Computed values

1. W4Mo3Te6S8 [P-6], temperature: 300: Boltzmann equation in r2SCAN+rVV10 average phonon linewidth-to-frequency ratio at 300 K from the Boltzmann transport equation with r2SCAN 0.30 %, Wigner coherence term as a fraction of the total lattice thermal conductivity at 300 K (r2SCAN, Boltzmann transport) 0.89 %
2. Na2TiTeSe2 [C2/m]: HSE06 calculated electronic band gap 1.05 eV
3. Pd4Cu3H3 [R3]: r2SCAN+rVV10 D_calc 10.11 g/cm3, decomposition energy (negative if stable) 63 meV per atom, cohesive energy (E_coh) 3.77 eV/atom, electronic density of states at the Fermi level N(EF) 0.27 per eV per atom
4. epsilon-VO(PO4) [Cc]: r2SCAN ion-clamped dielectric constant 4.25, lowest zone-center optical phonon frequency 107 cm⁻¹, highest zone-centre phonon wavenumber with the longitudinal-optical (LO) correction 1202 cm⁻¹, mean infrared-active phonon frequency 347 cm⁻¹
5. LiNi2P2 [I4/mmm]: r2SCAN phonon-limited resistivity at 300 K along the most conductive direction (r2SCAN) 18.59 uOhm cm, maximum-to-minimum directional resistivity ratio from the r²SCAN functional 1.20, ρph(77 K) from Ziman's formula with r2SCAN 2.74 uOhm cm, phonon-limited temperature coefficient of resistivity α (300 K) 0.385 % per K, Drude relaxation time at 300 K (r2SCAN) 11.4 fs, r2SCAN plasma frequency 4.52 eV
6. Fe3Al2B2 [Cmmm]: r2SCAN calculated electronic band gap 0.00 eV
7. ScAl5N5 [P3m1]: r2SCAN photon-energy span of the hyperbolic band 0.00 eV, metric chroma (C*) 21, color coordinate L* 59, a* 11, b* 18, smallest principal value of ħω_p 0.00 eV
8. InO(NO3) [P2/c]: r2SCAN+rVV10 magnetization M 0.00 Bohr magnetons per atom
9. CdMnO2 [I-42d]: r2SCAN+U shear elastic modulus 19 GPa, E 55 GPa
10. In4Se3 [Pnnm]: r2SCAN K0 28 GPa
11. CsAu [Fm-3m]: DD-r2SCANH with spin-orbit coupling lowest direct band-to-band transition energy minus band gap in DD-r2SCANH 0.00 eV
12. AgSi2P3 [Cc], temperature: 300: r2SCAN+rVV10 Tr(κL)/3 of the isotopically pure material at 300 K (BTE, r2SCAN functional) 9.42 W/mK, fractional four-phonon contribution to the inverse lifetime of heat-carrying phonons at 300 K from Boltzmann transport theory at the r2SCAN level 9.6 %, Λ50 at 300 K (phonon BTE, r2SCAN) 317.8 nm
13. La3Cu3BiSb3 [R3c]: HSE06 calculated lowest direct bandgap 0.53 eV, D_calc 8.03 g/cm3, decomposition energy (negative if stable) 1 meV per atom
14. Zn3Si4H4Br6 [P-3m1]: HSE06 calculated lowest direct bandgap 2.22 eV, calculated band gap in the presence of spin-orbit coupling 2.09 eV
15. VSiO3 [R-3]: r2SCAN+U shear elastic modulus 141 GPa, E 351 GPa
16. CuPt-ordered InAs0.5P0.5 [R3m]: HSE06 calculated electronic band gap 0.77 eV
17. Cd2AuGaTe4 [I-42m]: r2SCAN+rVV10 D_calc 6.49 g/cm3, cohesive energy (E_coh) 2.78 eV/atom
18. calcite-type GaBO3 [R-3c], temperature: 300: Boltzmann equation in the hybrid HSE06 average κL at 300 K (HSE06, BTE) 15.62 W/mK, phonon thermal conductivity κph at 300 K in the direction of poorest heat conduction, calculated with HSE06 15.5 W/mK, max/min LTC anisotropy at 300 K (DFT-HSE06 + BTE) 1.02, average phonon linewidth as a percentage of frequency at 300 K from a BTE calculation at the HSE06 level 1.16 %, κC/(κP + κC) at 300 K (phonon BTE, HSE06) 2.58 %
19. SrLaZrTaO4N2 [Pc]: HSE06 (remark: without LO-TO splitting) highest phonon wavenumber at q = 0 (without LO–TO splitting) 951 cm⁻¹
20. (21-34)-oriented Ca3WO6 surface [R-3]: r2SCAN+U valence band maximum below the vacuum level 4.42 eV
21. ScHf4Ir3Pt2Sn2Bi2Te [Imm2]: HSE06 calculated lowest direct bandgap 0.52 eV
22. Fe4AlSi3 [P4/mmm]: r2SCAN magnetization M 0.00 Bohr magnetons per atom
23. In3Ga4AlSe12S8 [P1]: r2SCAN+rVV10 ΔHf -0.52 eV/atom
24. Cr16O25 [P-3]: r2SCAN+U magnetization M 0.00 Bohr magnetons per atom